ZrHf<sub>5</sub>N<sub>6</sub> (space group C2/m, no. 12) by r²SCAN -> ω<sub>p</sub> 7.68 eV, RMS Fermi velocity 9.46 ×10⁵ m/s, ρ<sub>0λ</sub> product 8.27 ×10⁻¹⁶ Ω m², plasma frequency along the direction where it is lowest 7.46 eV, max. plasma freq. 7.96 eV, product of resistivity and electron mean free path along the most favourable axis 7.70 ×10⁻¹⁶ Ω m²
SnSb4Te7 (space group P-3m1) by r2SCAN with spin–orbit coupling -> bandgap (r2SCAN, SOC included) 0.07 eV
NpPb<sub>2</sub>S<sub>4</sub> (space group Pbam, no. 55) by r2SCAN+rVV10 -> convex hull distance ΔE<sub>hull</sub> 17 meV per atom, cohesive energy 4.51 eV per atom, density 7.01 g cm⁻³, formation energy per atom including spin-orbit coupling -1.085 eV per atom
Ba3Ac2PuN6 (space group C2/m) by r²SCAN -> magnetization M 0.17 Bohr magnetons per atom